Computed values

| formula | case | functional | remark | equilibrium charge state over the entire bandgap of amorphous InGaZn4O7 [e] |
|---|---|---|---|---|
| complex of one oxygen vacancy and 2 hydrogen atoms near the a-Al2O3/a-InGaZn4O7 interface | 0.4 Å into the a-Al2O3 from interface 2 | HSE06 | one site in one model; shallow levels aren't counted; the passivant doesn't stay bonded at the defect; a nearby site is lower; a lower state of another sort isn't counted; includes a wider rearrangement of the stack | 4 |